First-principles data

Compound, System, Method, Remark, Result
"hydroxylated monoclinic HfO2(-111), with 2.3 terminal OH and 2.3 bridging OH per nm²", "O atom (in C8H19HfO3; bonded to C and Hf) of the adsorbed product of the step O-Hf(OtBu)3* + H2O → O-Hf(OH)(OtBu)2* + tBuOH (earlier: Hf(OtBu)4 binds at O-H and loses OtBu as tBuOH), coverage 0.76 per nm²", PBEsol ΔSCF on r²SCAN+rVV10 geometries, not checked against measurements; the product may have lower forms, core-level O 1s binding-energy shift (relative to O bonded to C and Hf in gaseous Hf(OtBu)4) 0.06 eV
In-Ga-O in the amorphous phase (In:Ga at. ratio 1:5), "O atom (neighbours Ga at 1.83 Å (which has 4 O), Ga at 1.86 Å (4 O), In at 2.07 Å (5 O)), defect-free, quenched sample 6", r²SCAN ΔSCF, not checked against measurements; a learned potential made the glass, O 1s core-level shift (CLS) from the mean O binding energy in the pristine film -0.04 eV
alpha-Al2O3, "zinc-lanthanum pair (Zn_{Al}–La_{Al}), charge -1, atom: O with 2 Al at 1.78 to 1.88 Å, 1 Zn at 2.07 Å and 1 La at 2.12 Å, 2.1 Å from the defect", HSE06 ΔSCF on r²SCAN geometries, such values missed their lab check, O 1s binding energy shift with respect to the pristine bulk -1.48 eV
non-crystalline In2O3, "O atom (neighbours In at 2.09 Å (which has 4 O), In at 2.22 Å (6 O), In at 2.24 Å (6 O), In at 2.45 Å (6 O)), defect-free, quenched sample 7", HSE06 ΔSCF on r²SCAN geometries, not checked against measurements; a learned potential made the glass, O 1s core-level shift (CLS) from the mean O binding energy in the pristine film 0.11 eV
amorphous HfO2 on amorphous InGa3Zn2O8, O atom (bonded to 1 Ga at 1.81 Å and 2 Zn at 1.92 to 1.93 Å; 5.3 Å from the defect's centre; 0.3 Å into the amorphous InGa3Zn2O8 from the interface) at an O vacancy (charge 0; 1.1 Å into the amorphous HfO2 from the interface) in a stack, r²SCAN ΔSCF on HSE06 geometries, atoms' shifts narrowly missed their lab check; one small model of the interface, O 1s binding energy shift relative to the average inside the defect-free amorphous InGa3Zn2O8 -0.93 eV
amorphous SiO2 with an orthorhombic Hf0.5Zr0.5O2(100) overlayer, "O atom (bonded to 2 Si at 1.69 to 1.70 Å, 1 Hf at 2.52 Å and 1 Zr at 2.79 Å; 2.8 Å from the defect's centre; 0.4 Å into the amorphous SiO2 from the interface) at an O vacancy with added Cl (charge +1; 0.1 Å into the amorphous SiO2 from the interface) in a stack", PBEsol ΔSCF on HSE06 geometries, atoms' shifts narrowly missed their lab check; one small model of the interface; the alloy is an ordered stand-in; includes this model's interface dipole, "ΔE_B(O 1s) relative to the mean defect-free o-Hf0.5Zr0.5O2 line 2.26 eV; ΔE_IS(O 1s) relative to the mean line in defect-free o-Hf0.5Zr0.5O2 1.30 eV; O 1s ΔBE, final-state part (ref. mean line inside defect-free o-Hf0.5Zr0.5O2) 0.96 eV"
amorphous Al2O3 film on a monolayer of WSe2, O atom (bonded to 1 H at 0.96 Å and 1 Al at 1.76 Å with an angle of 111°; 2.9 Å from the defect's centre; 0.9 Å into the amorphous Al2O3 from the interface) at an O dangling bond (backed by one Al) (charge -1; 1.7 Å into the amorphous Al2O3 from the interface) in a stack, HSE06 ΔSCF on HSE06+D3(BJ) geometries, atoms' shifts narrowly missed their lab check; one small model of the interface; includes a wider rearrangement of the stack; a bond of the stack has broken; the defect has rebonded away from its first site, O 1s binding energy shift relative to the average inside the defect-free amorphous Al2O3 -1.46 eV
Si(001) with an overlayer of SiO2 (model 2), O atom (bonded to 2 Si at 1.60 to 1.63 Å with an angle of 137°; 2.6 Å from the defect's centre; 1.5 Å into the amorphous SiO2 from the interface) at interstitial H (charge +1; 0.3 Å into the Si from the interface) in a stack, PBEsol ΔSCF on HSE06 geometries, atoms' shifts narrowly missed their lab check; one small model of the interface, O 1s core-level shift relative to the same atom in the defect-free structure 0.76 eV; initial-state term of ΔE_B(O 1s) relative to the same atom in the defect-free model 0.82 eV; final-state contribution to the O 1s core-level shift relative to the same atom without the defect -0.06 eV